First-principles data

Bi(OH)2F (#11) by r²SCAN+D4 -> crystal density 6.80 g/cc
Zr9In4C6 (#166) by r²SCAN -> crystal density 6.97 g/cc, energy relative to competing phases 4 meV per atom, crystal binding energy relative to isolated atoms 6.46 eV/atom, electronic density of states at the Fermi level N(EF) 0.20 per eV per atom